DFT results

## orthorhombic (Pca2_1) Hf₀.₅Zr₀.₅O₂(111) ferroelectric capacitor with Ru(0001) electrodes at zero bias, 6 cation planes thick, ordered alloy, hcp Ru strained to fit the film, abrupt single-domain model, polarization counted from cubic fluorite, with 1 O removed for each outermost cation at its top interface, at the top electrode
r2SCAN+rVV10 results
remark: this method missed its lab check; includes any change in the interface's bonding
n-type SBH difference between polarization states (away from minus toward the electrode): 0.13 eV
Φ_n(P away from electrode) − Φ_n(P toward electrode), scaled to a thick film: 0.13 eV
effective charge-screening length l_eff: 0.017 angstrom

## (0001)-oriented wurtzite AlN between short-circuited (110)-oriented RuAl electrodes, 8-cation-plane slab, RuAl in the CsCl structure epitaxially strained to the slab, atomically abrupt contacts, no domain walls
RPBE on r2SCAN+rVV10 geometries results
remark: the same calculation in r2SCAN+rVV10 missed its lab check; the electrode is strained by up to 6.2%; an electrode reconstructed; includes any change in the interface's bonding
n-type SBH difference between polarization states (away from minus toward the electrode): -0.31 eV